First-principles data

r2SCAN gives a F self-interstitial (F_i) in fluorite CaF2 (net charge -1 e) (remark: such values missed their lab check, which had only other elements) a F 1s initial-state CLS (binding-energy scale, perfect-crystal reference) of one atom at a distance of 0.0 Å from the defect centre of -2.09 eV, an initial-state EB(defective) − EB(pristine) for F 1s, averaged over 8 atoms 2.5 Å from the defect center of -0.56 eV, an initial-state EB(defective) − EB(pristine) for Ca 2p, averaged over 6 atoms 2.6 Å from the defect center of -0.38 eV and a F 1s initial-state CLS (binding-energy scale, perfect-crystal reference) of one atom at a distance of 4.5 Å from the defect centre of -0.53 eV.